Pt12 W1 Zn3 in P4/mmm, tetragonal; r2SCAN; colour CIELAB (L*): 84; colour CIELAB (a*): 2; colour CIELAB (b*): 3; colour CIELAB (C*): 3
Mn24 Ni5 in C2, monoclinic; r2SCAN; nearest neighbours (Mn–Mn): 2.24 Å; nearest neighbours (Mn–Ni): 2.54 Å